With r2SCAN+rVV10, we obtain for CaRuSi [#129] a mass per unit volume of 4.74 g cm⁻³, a formation energy ΔEcp relative to the most competing phases of -60 meV per atom, an energy of cohesion of 5.28 eV per atom and a N(EF) of 0.34 per eV per atom. With r2SCAN+rVV10, we obtain for Sn4O(PO4)2 [I-42d] a mass per unit volume of 4.30 g cm⁻³ and an energy of cohesion of 4.99 eV per atom. Calculations on NaZnBi [#129] with r2SCAN yield a mass per unit volume of 6.40 g cm⁻³, a formation energy ΔEcp relative to the most competing phases of 10 meV per atom, an energy of cohesion of 1.89 eV per atom and a N(EF) of 0.11 per eV per atom. Calculations on Ra2BiNbO6 [#87] with r2SCAN yield a mass per unit volume of 8.65 g cm⁻³, a formation energy ΔEcp relative to the most competing phases of 0 meV per atom and an energy of cohesion of 5.51 eV per atom. With r2SCAN, we obtain for Rb2LiAlF6 [#186] a mass per unit volume of 3.91 g cm⁻³, a formation energy ΔEcp relative to the most competing phases of 7 meV per atom and an energy of cohesion of 4.66 eV per atom. With r2SCAN+rVV10, we obtain for Ba4PdHg3 [#229] a mass per unit volume of 7.86 g cm⁻³, a formation energy ΔEcp relative to the most competing phases of 54 meV per atom, an energy of cohesion of 2.49 eV per atom and a N(EF) of 0.76 per eV per atom. With r2SCAN+rVV10, we obtain for HfGeTe2Se [#12] a mass per unit volume of 6.72 g cm⁻³, a formation energy ΔEcp relative to the most competing phases of 22 meV per atom and an energy of cohesion of 4.45 eV per atom. Calculations on PbBrCl3 [#11] with r2SCAN+rVV10 yield a mass per unit volume of 4.62 g cm⁻³, a formation energy ΔEcp relative to the most competing phases of 65 meV per atom and an energy of cohesion of 2.57 eV per atom. With r2SCAN+D4, we obtain for 3R-WSe2 [R3m] a mass per unit volume of 9.06 g cm⁻³ and a formation energy ΔEcp relative to the most competing phases of -615 meV per atom. Experiment gives WSe2 (P63/mmc) a density of 9.2 g/cm³. With r2SCAN+rVV10, we obtain for Rb2LuInF6 [R-3] a mass per unit volume of 4.87 g cm⁻³, a formation energy ΔEcp relative to the most competing phases of 105 meV per atom and an energy of cohesion of 4.71 eV per atom. With r2SCAN+rVV10, we obtain for KBr2Cl [#10] a mass per unit volume of 2.80 g cm⁻³ and an energy of cohesion of 2.42 eV per atom. With r2SCAN, we obtain for Ti2O3 [#60] a mass per unit volume of 4.68 g cm⁻³, a formation energy ΔEcp relative to the most competing phases of 72 meV per atom, an energy of cohesion of 6.67 eV per atom and a N(EF) of 0.29 per eV per atom. When Ti2O3 (R-3c) is measured, the cohesive energy is 6.7 eV per atom (heat of atomization of crystalline solid). When Ti2O3 (trigonal, R-3c) is measured, the density is 4.6 g/cm³.